Simulation summary

A Si atom (in C3H9Si; bonded to 3 C, and to O of the surface) of reacted SiMe3Cl (split into C3H10OSi (with OH from the slab, with no bond to the surface) and Cl (on Ga)) on GaN(10-10), with one OH on each top Ga and one H on each top N (coverage 1.01 per nm²) was studied in HSE06 ΔSCF on r2SCAN+rVV10 geometries (remark: its lab check passed, but had no case like this; other products may be lower), where its BE(Si 2p3/2) relative to E_vac of the surface prior to adsorption (single-line experimental calibration) equals 105.36 eV.
The complex formed by a Si-on-B substitution and a C-on-N substitution in h-BN (#194) (at the measured lattice, charge +1, spin 1/2, about Cs symmetry, nucleus: N with 3 B at 1.44 to 1.46 Å, 2.57 Å from the atom with the most spin, mean of 2 alike) was studied in PBEsol on HSE06 geometries, where its a_iso(¹⁴N) equals 0.35 MHz, its axial part b of the ¹⁴N hyperfine interaction (A∥ = a_iso + 2b) equals 1.27 MHz, its C_Q(¹⁴N) equals -0.52 MHz and its ∫(ρ↑ − ρ↓) dV over the atom's Voronoi cell equals 0.025 electrons.
Within r2SCAN ΔSCF on r2SCAN+rVV10 geometries, a surface Zn atom (bonded to 3 O, and to O of the adsorbate; 0.1 Å above the adsorbate-free surface's top heavy atom) beside intact adsorbed HCOOH on clean wz-ZnO(10-10) surface (0.75 nm⁻² coverage) (remark: at best metastable, as a reacted form is lower) is found to have a binding energy offset of the zinc 2p3/2 photoemission peak from the substrate's own peak of 0.10 eV, an initial-state part of BE(Zn 2p3/2) − BE(substrate Zn 2p3/2) of -0.13 eV and a Zn 2p3/2 final-state shift vs. the substrate line of 0.23 eV.
Within RPBE//rev-vdW-DF2, SiH3SiHSiH3 adsorbed on Si-terminated CoSi2(111) precovered with 3.4 (EtCp) per nm² (1.49 nm² cell) (remark: the same calculation in rev-vdW-DF2 missed its lab check on clean surfaces; an adsorbate has partly split; the layer has a lower arrangement that the search missed) is found to have a formation energy with SiH4(g) and H2(g) as reference states of 2.38 eV.
Within r2SCAN+rVV10, a free-standing (101) film of 8 cation layers cut from tetragonal (P42/nmc) HfO2 (indexed on a 3.6 × 3.6 × 5.2 Å cell, with 4 H2O taken up on each face per 45 Å² cell) (remark: not checked against measurements; it may have no barrier to the lower form; only metastable) is found to have a mean Bader charge of the cations in cation layer 1, counted inward from the surface and averaged over the two faces of 2.67 e, a mean Bader charge of the cations in cation layer 2, counted inward from the surface and averaged over the two faces of 2.68 e, a mean Bader charge of the cations in cation layer 3, counted inward from the surface and averaged over the two faces of 2.67 e and a mean Bader charge of the cations in cation layer 4, counted inward from the surface and averaged over the two faces of 2.68 e.
Within B3LYP-D4/C-PCM, the second intermediate species in Si–N bond rupture through attack of H2F3⁻ on Si(NH2)2(OH)-NH2 (a molecular model of silicon nitride) in aqueous medium (3 further explicit waters, etchant at 1 mol/L, associative path; at this point: adduct) is found to have an interatomic distance r(Si-N) for the bond to the departing group of 1.980 Å, a silicon–fluorine distance in the new bond of 1.724 Å and a ∠(new bond, bond to LG) of 177 degrees.
Within DFT-r2SCAN, an O atom (bonded to 3 In and 2 Zn; 3.21 Å from the defect) at an O vacancy holding one H (charge +1; as H on metal; the missing O was bonded to 1 In and 3 Zn; nearest metals Zn at 1.7 Å, Zn at 2.2 Å, In at 2.2 Å, Zn at 2.5 Å and Zn at 3.2 Å) in non-crystalline In-Zn oxide of metal composition In:Zn = 1:3 (remark: such values missed their lab check; a learned potential made the glass) is found to have a NQCC C_Q for ¹⁷O of -2.33 MHz and an asymmetry parameter η of the electric field gradient tensor of 0.89.
Within r2SCAN + harmonic transition-state theory, an N vacancy near the interface of SiO2 on the polar faces of Al0.25Ga0.75N (3.9 Å into the Al0.25Ga0.75N from interface 1, the metal face, (0001), of Al0.25Ga0.75N against SiO2, total charge +2, reaction: H in the N vacancy → the vacancy + H on a nearby anion) (remark: one path at one site in one model; only H's modes are counted; no tunnelling; not checked against measurements) is found to have a forward-rate isotope ratio, H over D, at T = 125 °C of 1.2 and a forward-rate isotope ratio, H over D, at T = 400 °C of 1.3.
Within PBEsol ΔSCF on r2SCAN+rVV10 geometries, an N atom (in C9H24HfN3; bonded to 2 C and Hf, and to Al of the surface; one of 2 alike) of the adsorbed product of the step O-H* + Hf(NEtMe)4 → O-Hf(NEtMe)3* + HNEtMe on α-Al2O3(0001) with mixed termination after chlorination, 5.1 terminal Cl and 5.1 bridging OH per square nanometre (0.73 nm⁻² coverage) (remark: not checked against measurements; the product may have lower forms) is found to have a nitrogen 1s core-level shift (CLS) from the N site with 2 C and one Hf as nearest neighbours in an isolated Hf(NEtMe)4 molecule of 2.37 eV.
Within r2SCAN with HSE06 band edges, Cr in an interstitial position in ordered Hf0.5Zr0.5O2 (#4) (chemically ordered alloy, growth conditions giving the lowest formation energy, Δμ(Cr) = 0 eV with respect to elemental Cr) (remark: a lower state may be missing; not checked against measurements) is found to have a defect formation energy E^f for a mid-gap Fermi level of 1.61 eV.
Within G0W0@ωB97X-D3(BJ)//ωB97X-D3(BJ), gaseous Hf(NiPr2)(OMe)3 (name: (diisopropylamido)trimethoxohafnium) (remark: not checked against measurements) is found to have an ionisation energy of occupied level 13, counted from the highest, degenerate levels grouped of 14.4 eV, an ionisation energy of occupied level 14, counted from the highest, degenerate levels grouped of 14.8 eV, an ionisation energy of occupied level 15, counted from the highest, degenerate levels grouped of 15.1 eV, an ionisation energy of occupied level 16, counted from the highest, degenerate levels grouped of 15.3 eV, an ionisation energy of occupied level 17, counted from the highest, degenerate levels grouped of 15.3 eV and an ionisation energy of occupied level 18, counted from the highest, degenerate levels grouped of 15.7 eV.
Within ωB97M-V/SMD//B3LYP-D4 with no outer waters, the aqueous equilibrium [La(C3H2O4)(H2O)8]⁺ + C3H2O4²⁻ ⇌ [La(C3H2O4)2(H2O)7]⁻ + H2O (ligand, in any protonation state: malonate) (remark: this method missed its lab check; the method's mean absolute error on like measurements is 9.3 log units) is found to have a log₁₀ K_bind (25 °C) of 7.6 and a standard molar Gibbs energy of reaction at 25 °C of -43.3 kJ/mol.
Within DFT-r2SCAN, a Ga atom (bonded to 4 O; 3.20 Å from the defect) at an O vacancy holding two H (charge +2; as one H on metal and a hydroxyl; the missing O was bonded to 4 Zn; nearest metals Zn at 1.8 Å, Zn at 2.1 Å, Zn at 2.7 Å, Zn at 2.9 Å and Ga at 3.5 Å) in amorphous indium gallium zinc oxide with an atomic ratio of In:Ga:Zn = 1:3:6 (remark: not checked against measurements; a learned potential made the glass; without the cell's charged background, about 0.2 eV higher per unit of positive charge; with the core hole its sign may differ) is found to have a Ga 1s binding energy shift without final-state effects, relative to the Ga average in the defect-free film of -0.05 eV and a ΔE_B(Ga 1s, initial state) with respect to the same site in the defect-free cell of 0.06 eV.
Within DFT-r2SCAN, the Zr-doped (11-23)[1-100] symmetric tilt GB in hcp Ru (ground-state solute position, one solute per 0.83 nm² of boundary) is found to have a shortest Zr-Ru distance from the solute of 2.72 Å, a Bader charge of solute Zr of 1.63 e and a Voronoi atomic volume of segregated Zr of 16.4 Å^3.
Within r2SCAN on HSE06 geometries, the complex formed by an Al-on-Si substitution and an Al-on-Si substitution in zircon (ZrSiO4) (charge -1, spin 1/2, about Cs symmetry, nucleus: Al with 4 O at 1.73 Å, part of the defect, 3.3 Å from the atom with the most spin) (remark: this charge is never the stable one; the isotropic part lacks core polarization) is found to have an a_iso(²⁷Al) of -5.32 MHz and an axial part b of the aluminum-27 hyperfine interaction (A∥ = A_iso + 2b) of 0.34 MHz.
A Ga atom (bonded to 4 O; to 5 O without the defect; 2.07 Å from the defect) at an O vacancy (charge +2; the missing O was bonded to 1 In and 2 Ga; nearest metals Ga at 1.9 Å, Ga at 2.1 Å, In at 2.1 Å, In at 3.3 Å and Ga at 3.5 Å) in amorphous indium gallium zinc oxide with an atomic ratio of In:Ga:Zn = 3:2:1 was studied in LAK on r2SCAN geometries (remark: such values missed their lab check; a learned potential made the glass; includes a lasting rearrangement of the glass), where its ⁷¹Ga NMR quadrupolar coupling parameter C_Q equals -17.5 MHz.
a free-standing (0001) film of 7 cation layers cut from α (corundum, R-3c) Al2O3 (indexed on a 4.8 × 4.8 × 13.0 Å cell, 2×2 cell, bare, doped with 1 Ga for Al per 78 Å² cell, dopants in the second cation layer) was studied in LDA on r2SCAN+rVV10 geometries (remark: the same calculation in r2SCAN+rVV10 missed its lab check), where its ΔE_seg(Ga) relative to the middle of the film, < 0 if favorable equals 0.048 eV per Ga.
A surface Ir atom (bonded to 9 Ir, and to O and C of the adsorbate; 1.2 Å below the adsorbate-free surface's top heavy atom) beside intact adsorbed Co(CO)3(NO) on Ir(111), with a quarter layer of O in fcc hollows (2×2) (coverage 0.98 per nm²) was studied in RPBE ΔSCF on r2SCAN+rVV10 geometries (remark: its lab check passed, but had no case like this; partly dissociated, with a bond stretched by over 18%; at best metastable, as a reacted form is lower), where its binding energy of the Ir 4f7/2 photoemission line (zero at the Fermi level, calibrated using one measured line) equals 60.39 eV and its binding energy offset of the iridium 4f7/2 photoemission peak from the substrate's own peak equals -0.42 eV.
Vacancy-assisted Au migration in Ta2AlC (#194) (substituting for Al, as a complex with a vacant Al site) was studied in PBEsol on r2SCAN geometries (remark: not checked against measurements; activation energies built on it missed their lab check), where its migration barrier within the (001) plane equals 0.66 eV and its energy of the highest solute–vacancy exchange transition state above the lowest-energy solute–vacancy pair equals 0.50 eV.
Within RPBE//rev-vdW-DF2, the reaction CH2NH* → CHNH* + H* on Al/Cu-terminated θ-CuAl2(101) is found to have an E_TS − E_IS, with the adsorbed reactant as initial state of 1.14 eV and a transition-state energy relative to the gas-phase reactant of 0.19 eV.
Within DD-PBE0 on HSE06 geometries, a Nb-on-Si substitution in 4H-SiC (4H polytype, charge -1, spin 1, on the quasi-cubic site of Si, about C3v symmetry, nucleus: Si with 4 C at 1.84 to 1.92 Å, 2.9 Å from the atom with the most spin, mean of 3 alike) is found to have a ∫(ρ↑ − ρ↓) dV over the atom's Voronoi cell of 0.040 electrons.
Within harmonic transition-state theory on RPBE//rev-vdW-DF2, the reaction SiI2* → SiI* + I* on Si-terminated Mo5Si3(110) is found to have a log10 of the forward rate coefficient in s⁻¹ at 200 °C of 9.1, a log10 of the forward rate coefficient in s⁻¹ at 300 °C of 9.7, a log10 of the forward rate coefficient in s⁻¹ at 400 °C of 10.1, a log10 of the site-normalized backward rate constant in s⁻¹ at unit coverages, 300 °C of 4.7 and a log10 of the reaction probability per gas-surface collision at 300 °C of 0.0.
A W-on-Al substitution in AlN (charge +1, spin 1, about C3v symmetry, nucleus: Al with 4 N at 1.89 to 1.91 Å, 3.26 Å from the atom with the most spin, mean of 3 alike) was studied in r2SCAN on HSE06 geometries, where its ∫(ρ↑ − ρ↓) dV over the atom's Voronoi cell equals 0.012 electrons.
Within HSE06-D3//r2SCAN+rVV10, HNMe2 adsorbed on bare Ge(111), with adatoms and rest atoms (2×2) (coverage 0.60 per nm², intact) (remark: the same calculation in r2SCAN+rVV10 missed its lab check) is found to have an adsorption energy, defined as E(adsorbate/surface) − E(surface) − E(free adsorbate) of -0.83 eV.
Within DFT-r2SCAN, an O atom (bonded to 2 Ga and 2 Zn; 3.75 Å from the defect) at interstitial H (charge +1; as a hydroxyl; nearest metals Ga at 2.3 Å, Zn at 2.4 Å, Zn at 2.5 Å, Ga at 2.7 Å and Ga at 2.8 Å) in non-crystalline Ga-Zn oxide of metal composition Ga:Zn = 1:1 (remark: such values missed their lab check; a learned potential made the glass; the sign means little, as η is near 1) is found to have a NQCC C_Q for ¹⁷O of -3.61 MHz and an asymmetry parameter η of the electric field gradient tensor of 0.96.
the gas-phase protolysis AlCl3 + CH3CH2OH → Al(CH3CH2O)Cl2 + HCl was studied in ωB97X-D3(BJ), where its reaction entropy ΔS_r (298 K, 1 bar) equals -5.9 J/(mol K) and its ΔZPVE from reactants to products equals -10.0 kJ/mol.
a single Cd impurity in porous organosilicate glass (SiCOH) with methyl groups numbering two-thirds of the Si atoms (q = +2, E_F = E_g/2 above the VBM, average of the lowest-energy sites of all cells) was studied in HSE06 on r2SCAN geometries (remark: not checked against measurements; the glass is a bond-switching model), where its solution energy (atomic Cd reference) equals 2.44 eV.
the transition state for conversion of Pt(CH3O)Cl(CO)2 and CH3OH into Pt(CH3O)2(CO)2 and HCl by homogeneous vapor-phase protonolysis (step 1 of 2 along the singlet reaction coordinate) was studied in ωB97X-D3(BJ), where its length of the Pt–Cl bond that is cleaved in the reaction equals 2.94 Å, its Mayer bond order of the reaction's scissile Pt–Cl bond equals 0.30, its length of the H–O bond that is cleaved in the reaction equals 1.02 Å, its Mayer bond order of the reaction's scissile H–O bond equals 0.77, its Pt-O bond distance (bond that forms during the reaction) equals 2.12 Å and its Mayer bond order for the platinum–oxygen bond established in the course of the reaction equals 0.39.
In-O bond breaking by HF(aq) plus H3O⁺(aq) in In2O3 modeled as an InF2(H2O)-OIn(OH)2(H2O) cluster (via initial addition of the incoming ligand to the metal, 1 M etchant as a preformed complex, 3 added explicit waters) was studied in ωB97M-V/SMD//B3LYP-D4 (remark: this method missed its lab check; the metal has fewer neighbors than in many solids, so may react far more easily than its film; the metal may hold too few waters; ωB97M-V's barriers on metals are below measured ones; forms with a further bridge, which can be much lower, were left out), where its in vacuo electronic energy contribution to the free energy of activation at 25 °C equals -15.7 kJ/mol, its continuum solvation term of the activation Gibbs energy ΔG‡ at 25 °C equals 75.9 kJ/mol, its ZPE contribution to ΔG‡ at 25 °C equals -7.4 kJ/mol, its ΔH‡_thermal (25 °C, excl. ZPE) equals 2.9 kJ/mol and its −TΔS contribution to ΔG‡ at 25 °C equals -7.0 kJ/mol.
Within r2SCAN+rVV10, the (010) surface of NiSi (indexed in Pnma with b as the shortest axis), initially clean, following adsorption of 10.6 sulfur atoms per nm² (surface unit cell of 1.13 nm²) (remark: a rebuilt layer, which a real surface needn't reach; the starting surface has a lower form) is found to have an initial mean Bader charge of surface Si later bonded to 1 added S of 0.28 e, a q_Si from Bader analysis, averaged over surface Si with 1 bonded added S, after modification of 1.08 e, a mean back-bond length before the modification step for surface silicon that takes up 1 added S (only bonds to nickel and silicon that remain intact) of 2.349 Å and a ⟨d⟩ after modification (intact back bonds to Ni and Si, surface Si with 1 added S) of 2.343 Å.
an isolated Mo adatom on Al(111) under 1.5% biaxial tensile strain was studied in RPBE (remark: the same calculation in r2SCAN+rVV10 missed its lab check on metal adatoms; functionals disagree on its spin), where its adatom adsorption energy, E_ads = E(slab+atom) − E(slab) − E(atom) equals -2.909 eV.
Within DFT-r2SCAN, a (10-10) slab of Ti2AlN (#194) (MAX-phase structure, 15.5 Å slab, relaxed in the 1×1 cell, a corrugated cut whose sides interlock by 0.86 Å, with Al outermost on both sides, for the Ti atom 2.36 Å below the outermost atom) is found to have an out-of-plane displacement Δz from the bulk site (positive outward) of 0.00 Å, a lateral atomic relaxation from the bulk-truncated position of 0.04 Å, a Bader effective charge Q of 1.44 e and a minimum Ti-N distance of 2.048 Å.